When LiNi5 in R32, No. 155 (spin polarisation off) is calculated with RPA@PBEsol (remark: doubtful: it includes the strain energy of another functional's geometry), the energy relative to the ferromagnetic start is 58.84 meV per Ni atom.